1. H-terminated diamond (001)/Ta2AlC interface: DFT-r2SCAN interface energy 2.88 J m⁻²
2. beryllium telluride (001)/zinc interface: DFT-r2SCAN interface energy 0.31 J m⁻²
3. H-terminated diamond (001)/Ti2AlC interface: DFT-r2SCAN interface energy 1.62 J m⁻²
4. c-BN (110)/dysprosium interface: DFT-r2SCAN interface energy 0.69 J m⁻²